Computed values

Task: estimate the r2SCAN+rVV10 result for the reaction Mo(NMe2)4 → C8H23MoN4* + H* (by C-H scission; Mo(NMe2)4 = tetrakis(dimethylamido)molybdenum) at a full inhibitor layer of acetylacetone (enol) (bound by Hacac → C5H7O2* + ½ H2; 3.3 per nm²), less one molecule per cell, on bare Mo(110) (1.54 nm² cell) (remark: an unconfirmed saddle).
Answer: q_Bader of the reacting Mo atom at the transition state 0.30 e, q_Bader of the reacting C atom at the transition state 0.32 e and q_Bader of the reacting H atom at the transition state -0.31 e

Task: estimate the B2GP-PLYP-D3(BJ)//ωB97X-D3(BJ) result for the gas-phase dissociative ionization e⁻ + HfF4(SMe2) → HfF4⁺ + Me2S + 2 e⁻ (remark: not checked against measurements).
Answer: 0 K thermochemical limit for the reaction 15.11 eV

Q: What does DFT (r2SCAN) give for Mo diffusion by exchange with a vacancy in NiSi (space group Pnma) (substitutional on the Ni site, paired with a Ni vacancy, b < a < c setting) (remark: not checked against measurements)?
A: The solute–vacancy binding energy (positive = attractive) is 0.13 eV.

Q: What does binary-encounter-Bethe (BEB) theory on Hartree-Fock orbitals with an ωB97M-V threshold give for gaseous BMe2(OtBu) (name: (tert-butoxy)dimethylborane) (remark: not checked against measurements)?
A: The total electron-impact ionization cross section at 70 eV is 19.1 Å², the total electron-impact ionization cross section at 100 eV is 18.8 Å², the total electron-impact ionization cross section at 200 eV is 15.1 Å², the total electron-impact ionization cross section at 500 eV is 8.93 Å² and the total electron-impact ionization cross section at 1000 eV is 5.43 Å².

Task: estimate the scalar-relativistic Hartree-Fock result for a neutral C atom interacting with a neutral Cu atom in vacuum (lowest-energy spin-unrestricted solution found) (remark: unlike r2SCAN's).
Answer: Nα − Nβ at R = 0.45 Å 3

Q: What does ωB97M-V//ωB97X-D3(BJ) give for dissociative electron ionisation of an isolated FeCl₂(CO)₄ molecule into FeCl₂(CO)₃⁺, neutral CO and 2 outgoing electrons (remark: not checked against measurements; a ground state's spin is unsure)?
A: The 0 K thermochemical limit for the reaction is 9.34 eV.

Task: estimate the r2SCAN+rVV10 result for the reaction Al(CH3)* + 2 F* → Al vacancy + AlF2(CH3)(g) at a top Al atom (originally bonded to 5 F) on (11-20) facet of α-AlF₃ (1.39 nm² surface cell) (remark: not checked against measurements).
Answer: desorption energy of the volatile etch product 4.17 eV

Task: estimate the RPBE//rev-vdW-DF2 result for the surface reaction CO₂(a) → CO(a) + O(a) on the Si termination of tetragonal MoSi₂(112) in the presence of 12.1 preadsorbed O atoms per nm² (surface cell area 1.24 nm²) (remark: the layer has a lower arrangement that the search missed; the barrier may be too high, as the path starts above the reactants' lowest state; the surface itself rearranges; the layer rearranges into a higher form than its reference, and a lower one may exist; may include a further rebuilding of the surface; it binds differently on the clean surface).
Answer: ΔΔE_TS (covered − clean, each vs. gas phase) 0.82 eV

Q: What does ωB97M-V/C-PCM//B3LYP-D4 give for the aqueous cleavage of the Si-O bond of Si(OSi(OH)3)F2-OSi(OH)3 (a cluster model of SiO2) by HF with H3O⁺ (extra explicit H2O: 3, etchant: 1 mol/L, preassociated, mechanism: associative, path: alternative to lowest found) (remark: this method missed its lab check)?
A: The ΔG‡ at 25 °C (maximum rise in G from the reactants or any prior minimum) is 53.8 kJ/mol.

Q: What does rev-vdW-DF2 give for the reaction SiBrCl2* → SiCl2* + Br* on Si-terminated Mo3Si(110) (remark: not checked against measurements)?
A: The ΔEr (each adsorbed species calculated separately) is 0.02 eV.

Task: estimate the DFT (r2SCAN) result for P-3m1 Pt2Al3(01-12) with a flat, clean surface ((1×1) surface cell).
Answer: percentage change in the first interlayer spacing on relaxation -2.1 %

Task: estimate the hybrid DFT (HSE06) result for Cr on In's site in In3AlAs4 (space group P-43m) (an ordered alloy) (remark: spin-orbit coupling matters here, and is left out; less sure for a partly filled d or f shell; a charge may not be stable; this method missed its lab check).
Answer: charge-state transition level (+/0) referenced to the VBM 0.04 eV and charge-state transition level (+/0) under the CBM 1.00 eV

Q: What does HSE06-D3(BJ) on r2SCAN+rVV10 geometries give for MoSe₂ (4 ML, layer sequence AbA BcB CbC BaB) (site letters run upward through the stack, cations lowercase and anions uppercase) (remark: not checked against measurements)?
A: The electrostatic potential jump from the vacuum below to the vacuum above is -94.1 mV and the out-of-plane polarization P_2D (positive upward) is -0.833 pC/m.

Task: estimate the scalar-relativistic CCSD(T) result for an isolated pair of neutral Sc and Zn atoms (lowest electronic state found, relative to the separate atoms) (remark: not checked against measurements).
Answer: interatomic potential energy U(r) at r = 0.5 Å 1134.6 eV, interatomic potential energy U(r) at r = 0.6 Å 597.1 eV, interatomic potential energy U(r) at r = 0.7 Å 341.2 eV, interatomic potential energy U(r) at r = 0.8 Å 209.6 eV, interatomic potential energy U(r) at r = 0.9 Å 134.6 eV and interatomic potential energy U(r) at r = 1 Å 87.91 eV

Q: What does r2SCAN ΔSCF on HSE06 geometries give for an O atom (bonded to 1 Si at 1.67 Å, 1 Hf at 2.14 Å and 1 Zr at 2.19 Å; 2.1 Å from the defect's centre; 0.5 Å into the orthorhombic Hf0.5Zr0.5O2 from the interface) at an O vacancy (charge +2; 0.3 Å into the orthorhombic Hf0.5Zr0.5O2 from the interface) in a stack of o-Hf₀.₅Zr₀.₅O₂(100)/a-SiO₂ heterostructure (remark: atoms' shifts narrowly missed their lab check; one small model of the interface; the alloy is an ordered stand-in; includes a wider rearrangement of the stack; atoms move off their sites; the defect has rebonded away from its first site)?
A: The core-level O 1s binding-energy shift (relative to the mean line inside the orthorhombic Hf0.5Zr0.5O2 without the defect) is 1.74 eV.

Task: estimate the scalar-relativistic r2SCAN result for a neutral I atom interacting with a neutral Lu atom in vacuum (lowest-energy electronic solution found, head-on encounter, energy as ECM) (remark: not checked against measurements).
Answer: closest-approach distance at 1 eV 2.062 angstrom, closest-approach distance at 3 eV 1.985 angstrom, closest-approach distance at 10 eV 1.814 angstrom, closest-approach distance at 30 eV 1.575 angstrom, closest-approach distance at 100 eV 1.261 angstrom and closest-approach distance at 300 eV 0.993 angstrom

Q: What does transition-state theory on rev-vdW-DF2//r2SCAN+rVV10 give for the reaction [C2H3O2]* + Mo(cht)(CO)3 → [C2H3O2]Mo(cht)(CO)2* + CO (Mo(cht)(CO)3 = tricarbonyl(cycloheptatriene)molybdenum) at a full inhibitor layer of acetic acid (bound by AcOH + OH* → C2H3O2* + H2O; 3.4 per nm²) on amorphous SiO₂ film surface with an areal OH density of 4.1/nm² (1.45 nm² slab cell, gas phase at 10 Pa) (remark: not checked against measurements; an unconfirmed saddle; one patch of a glass that a learned potential made; the slab has a lower form; with estimated vibrations)?
A: The Arrhenius activation energy for reaction from the adsorbed state (250 °C) is 1.51 eV, the lg(k/s⁻¹) for the reaction starting from the adsorbed state, 250 °C is -1.4, the decadic logarithm of the reverse reaction rate constant, k in s⁻¹, at 250 °C is 8.4 and the log10 of the fraction of impinging molecules that react at 250 °C is -14.3.

Task: estimate the HSE06 on r2SCAN geometries result for Ge (Fd-3m) with P on 1.85% of the Ge sites (8.1×10²⁰ cm⁻³) (periodic array of neutral dopants, at the undoped r2SCAN lattice, no spin-orbit coupling, conduction band edge taken at L) (remark: this method missed its lab check; the band edge that is followed isn't the host's outermost in this method).
Answer: calculated dopant-induced band-gap change ΔEg between host-derived band edges -0.101 eV

Task: estimate the RPBE//r2SCAN+rVV10 result for the etch step (*Si)SiF3 → *SiF + SiF2(g) (SiF2 leaving; once the site has reacted with 2 F2) on Si(100)(2×1)-F, one F atop each dimer atom (1.18 nm² surface cell) (remark: r2SCAN+rVV10 missed its lab check on desorption).
Answer: net reaction energy after product desorption 1.24 eV and E_des(product) -0.36 eV

Task: estimate the transition-state theory on ωB97M-V//PBE0-D3(BJ) result for the gas-phase reaction As(OEt)3 + NH3 → As(NH2)(OEt)2 + EtOH (remark: not checked against measurements; the barrier from the reactants' complex may be much higher).
Answer: log10(k_obs/s⁻¹) under pseudo-first-order conditions, 100 Pa co-reactant, 200 °C -8.7, log10(k_obs/s⁻¹) under pseudo-first-order conditions, 100 Pa co-reactant, 300 °C -6.8 and log10(k_obs/s⁻¹) under pseudo-first-order conditions, 100 Pa co-reactant, 400 °C -5.5

Task: estimate the r2SCAN+rVV10 result for a short-circuited metal-insulator-metal stack (metal: V(001), insulator: wurtzite Al₀.₆₇Sc₀.₃₃N(0001)) (8 cation planes thick, ordered alloy with zigzag chains of the rarer cation, bcc V strained to fit the film, single domain) (remark: not checked against measurements).
Answer: minimum in-plane principal strain applied to the electrode to match the film (positive for tension) -5.4 % and first principal strain ε1 of the electrode lattice-matched to the film (tension positive) -1.2 %

Task: estimate the scalar-relativistic r2SCAN result for a neutral Ge atom interacting with a neutral Rh atom in vacuum (lowest electronic state found, relative to the separated-atom limit) (remark: not checked against measurements).
Answer: interatomic potential energy U(r) at r = 0.3 Å 8996.6 eV, interatomic potential energy U(r) at r = 0.35 Å 6010.2 eV, interatomic potential energy U(r) at r = 0.4 Å 4182.9 eV, interatomic potential energy U(r) at r = 0.45 Å 3025.0 eV, interatomic potential energy U(r) at r = 0.5 Å 2170.7 eV and interatomic potential energy U(r) at r = 0.6 Å 1142.5 eV

Q: What does CCSD(T)//ωB97X-D3(BJ) give for the gas-phase dissociation ZrF(NMe2) → ZrF + NMe2 (remark: not checked against measurements; a ground state's spin is unsure)?
A: The bond dissociation energy at 0 K is 3.74 eV.

Task: estimate the PBE0-D3(BJ) result for the gas-phase reaction Sn(NEt2)2 → Sn(NEt2) + NEt2 (remark: not checked against measurements).
Answer: bond dissociation enthalpy, ΔH_298 228.9 kJ/mol and entropy of reaction at 298 K and 1 bar 197 J/(mol K)

Q: What does r2SCAN ΔSCF on HSE06+D3(BJ) geometries give for an O atom (bonded to 1 H at 0.96 Å and 1 Si at 1.61 Å with an angle of 120°; 3.3 Å into the amorphous SiO2 from the interface) in a stack of a-SiO₂/ML-MoS₂ (remark: atoms' shifts narrowly missed their lab check; one small model of the interface)?
A: The O 1s binding energy shift relative to the average inside the amorphous SiO₂ is 0.53 eV.

Task: estimate the DFT (r2SCAN) result for tetragonal (P42/nmc) HfO2 with Al on 6.25% of the cation sites and compensating vacancies on 1.56% of the O sites (clamped to the polar phase's (111) plane at +2% biaxial strain, in its own lowest orientation, one quasi-random Hf30Al2O63 cell) (remark: not checked against measurements; the tetragonal cell is distorted, and is tetragonal only on average).
Answer: shortest pseudocubic lattice parameter 5.077 angstrom, intermediate pseudocubic lattice parameter 5.084 angstrom and longest edge of the pseudocubic cell 5.251 angstrom

Task: estimate the HSE06 (partly with r2SCAN force constants) + T-matrix and Boltzmann transport result for a F_O center in ZnInGaO₄ (space group R3m) (ordered cell, site: O (nearest neighbors 1 Ga, 3 Zn), charge state: +1, defect conc.: 1e20 cm^-3, carrier scattering excluded) (remark: the same calculation in r2SCAN missed its lab check on dopants that give free carriers; the real, disordered material conducts heat much less well).
Answer: mean phonon-defect scattering rate at 0.5 THz (mass perturbation only) 9.9e-06 ns⁻¹, mean phonon-defect scattering rate at 1 THz (mass perturbation only) 0.00016 ns⁻¹, mean phonon-defect scattering rate at 1.5 THz (mass perturbation only) 0.00078 ns⁻¹, mean phonon-defect scattering rate at 2 THz (mass perturbation only) 0.0025 ns⁻¹, mean phonon-defect scattering rate at 3 THz (mass perturbation only) 0.015 ns⁻¹ and mean phonon-defect scattering rate at 4 THz (mass perturbation only) 0.044 ns⁻¹

Q: What does PBEsol ΔSCF on r2SCAN geometries give for a Hᵢ center in tetragonal SrTiO₃ (charge +1, atom: Sr with 1 H at 2.43 Å and 12 O at 2.57 to 3.03 Å, 2.4 Å from the defect) (remark: such values missed their lab check, which had only other elements)?
A: The ΔEB(Sr 3d) relative to the perfect crystal is -0.07 eV.

Q: What does PBE0-D3(BJ)/SMD//B3LYP-D4 with no outer waters give for the aqueous conversion of [Hg(C3H4N2)(OH)(H2O)]⁺ (T-shaped, singlet, ligand bound by 1 ring N, protonated at ring N) to [Hg(C3H4N2)(OH)]⁺ (linear, singlet, ligand bound by 1 ring N, protonated at ring N) (balanced by liquid water; ligand, in any protonation state: pyrazole) (remark: not checked against measurements)?
A: The standard Gibbs energy change at 25 °C is -5.9 kJ/mol.

Task: estimate the PBE0-D3(BJ)//ωB97X-D3(BJ) result for the reactant complex of the gas-phase reaction Al(CH3CH(CH3)O)(CH3)2 + cyclo[OSiH2OSiH2OSiH2OSiH2] → Al(OSiH2OSiH2OSiH2OSiH2OCH(CH3)2)(CH3)2 (singlet; second reactant: a molecular model of a siloxane ring of four Si; surface modeled: silica) (remark: not checked against measurements).
Answer: H_rel (298 K, separated reactants as zero) -71.0 kJ/mol

Task: estimate the ωB97M-V/SMD//B3LYP-D4 result for the aqueous cleavage of the Al-N bond of Al(OH)2(H2O)-NHAl(OH)2(H2O) (a cluster model of AlN) by H2O2 (keeping its O-O bond) (3 additional explicit H₂O, etchant at 1 mol L⁻¹, path starting with binding of the new group at the metal center) (remark: this method missed its lab check; includes the metal's uptake of water; the metal may hold too few waters; forms with a further bridge, which can be much lower, were left out).
Answer: E_elec(PC) rel. to isolated reactants -99.6 kJ/mol

Q: What does r2SCAN ΔSCF give for an Al atom (bonded to 3 O at 1.72 to 1.77 Å and 1 N at 1.88 Å; bonded to the added N; 2.6 Å into the amorphous Al2O3 from the electrode's outer plane) at interstitial N (1.0 Å outside the electrode's outer plane) in a stack of TiN(001)–amorphous Al₂O₃–TiN(001) junction with O added at an areal density of 5.2 nm⁻² (remark: atoms' shifts narrowly missed their lab check; one small model of the interface; the stack has a lower, rebuilt form; includes a wider rearrangement of the stack; atoms move off their sites; the frozen core made Al's shifts 12% off in test molecules)?
A: The defect-induced shift in the Al 2p binding energy of the same atom is -0.62 eV.